a single In adatom at a close-packed step of W(110) was studied in RPBE, where its relative energy of the lower-edge step site (terrace = 0) equals -0.545 eV.
Within r2SCAN+rVV10, a single Rh adatom at a close-packed step of Ni(100) is found to have a relative energy of the lower-edge step site (terrace = 0) of -0.375 eV.
Within RPBE, a single Cr adatom at an A step (with a square microfacet) of Ru(0001) (remark: functionals disagree on its spin) is found to have a relative energy of the lower-edge step site (terrace = 0) of -0.877 eV.
Within r2SCAN+rVV10, a single Sb adatom at a B step (with a triangular microfacet) of Ir(111) (remark: the program warned about an electronic state) is found to have a relative energy of the lower-edge step site (terrace = 0) of -0.643 eV.
a single Cu adatom at an A step (with a square microfacet) of Zr(0001) was studied in DFT (PBEsol), where its relative energy of the lower-edge step site (terrace = 0) equals -0.513 eV.
Within r2SCAN+rVV10, isolated Ni(ads) at step B (triangular microfacet) of Pt(111) (remark: the slab's magnetism may be an artefact) is found to have a relative energy of the lower-edge step site (terrace = 0) of -0.628 eV.
a single Cr adatom at an A step (with a square microfacet) of Pd(111) was studied in r2SCAN+rVV10 (remark: the slab's magnetism may be an artefact), where its relative energy of the lower-edge step site (terrace = 0) equals -0.874 eV.
a single Sn adatom at a close-packed step of fcc Co(100) was studied in RPBE, where its relative energy of the lower-edge step site (terrace = 0) equals -0.372 eV.
Within r2SCAN+rVV10, isolated Ag(ads) at step B (triangular microfacet) of Os(0001) is found to have a relative energy of the lower-edge step site (terrace = 0) of -0.401 eV.
isolated Hf(ads) at step B (triangular microfacet) of Ag(111) was studied in DFT (PBEsol) (remark: the adatom is metastable, as it's lower once it enters or rearranges the surface), where its relative energy of the lower-edge step site (terrace = 0) equals -1.069 eV.
a single W adatom at a close-packed step of Rh(100) was studied in r2SCAN+rVV10 (remark: the adatom is metastable, as it's lower once it enters or rearranges the surface; the program warned about an electronic state; the slab's magnetism may be an artefact), where its relative energy of the lower-edge step site (terrace = 0) equals -0.413 eV.